{"formula": "HfSiC2", "sg": "P3m1", "case": "biaxial ε∥ = -0.8%, (0001) plane", "xc": "optB88-vdW", "average volume per atom [Å3/atom]": 13.1}